First-principles data

clean ruthenium (0001) surface, reaction [CHO2]* + Hf(NMe2)4 → NMe2* + [CHO2]Hf(NMe2)3* (Hf(NMe2)4 = tetrakis(dimethylamido)hafnium) at a full inhibitor layer of HCOOH (bound by HCOOH → CHO2* + ½ H2; 7.6 per nm²), 1.57 nm² cell
functional: r²SCAN+rVV10
remark: not checked against measurements; includes a rearrangement of the surface
reaction energy (from the separated reactants to the adsorbed products): -0.36 eV

aqueous cleavage of the Si-O bond of SiF2-O in the ring SiF2O(SiH2O) (a cluster model of strained SiO2) by acid hydrolysis with H3O⁺, 3 further explicit waters, etchant at 1 mol/L, associative path
functional: r²SCAN-D4/SMD//B3LYP-D4
remark: this method missed its lab check; the change with temperature is unreliable; rough, as its top isn't a saddle; probably too high, as the hydronium must stay beside the bond
log10 of the Eyring rate per bond in s⁻¹ (80 °C, 1 mol/L of etchant): 6.4
log10 of the Eyring rate per bond in s⁻¹ (160 °C, 1 mol/L of etchant): 6.0

gas-phase reaction B(OiPr)3 + HF → BF(OiPr)2 + iPrOH
functional: CCSD(T)//PBE0-D3(BJ)
remark: not checked against measurements; the barrier from the reactants' complex may be much higher
activation enthalpy at 298 K (one step, from separated reactants): 72.4 kJ/mol

adsorbate-free Cu(111), C atom (bonded to H and 2 O) of intact adsorbed HCOOH, coverage 1.14 per nm²
functional: RPBE ΔSCF on r²SCAN+rVV10 geometries
core-level C 1s binding energy (from the Fermi level, calibrated to one measured line): 287.45 eV

gas-phase reaction MoH2Cp2 → MoCp2 + H2
functional: CCSD(T)//PBE0-D3(BJ)
remark: not checked against measurements
reaction enthalpy at 298 K: 130.6 kJ/mol

amorphous Al2O3 on amorphous InGaZnO4, model's only O atom bonded to three Ga in the amorphous InGaZnO4 in a stack
functional: PBEsol on HSE06 geometries
remark: atoms' shifts narrowly missed their lab check; one small model of the interface
initial-state O 1s binding-energy shift (relative to the mean line inside the amorphous InGaZnO4): 0.19 eV

amorphous In-Ga-Zn oxide (In:Ga:Zn = 2:3:1), O atom (bonded to 2 In and 1 Ga; 3.12 Å from the defect) at an O vacancy holding one H (charge -1; as H on metal; the missing O was bonded to 1 In and 2 Ga; nearest metals Ga at 1.8 Å, Ga at 1.8 Å, In at 2.1 Å, Ga at 3.6 Å and Ga at 3.6 Å)
functional: DFT-r2SCAN
remark: such values missed their lab check; a learned potential made the glass; it may ionize in a larger cell; metals trap two of the electrons, and in HSE06 such forms are almost never as stable as charge +1
quadrupole coupling C_Q of ¹⁷O: 5.64 MHz
field-gradient asymmetry η: 0.21

CH$_4$ adsorbed on a bare RuAl(110) slab, coverage 1.00 per nm², intact
functional: r²SCAN+rVV10
net Bader charge on the adsorbate: -0.01 e
work function change on adsorption: -0.30 eV